Calculated properties

When BaAu2Sn2 in No. 139 (lattice fixed to that of BaAu2Ga2) is calculated with SOGGA, the lowest optical phonon frequency at Γ (imaginary shown as negative) is 50.96 1/cm.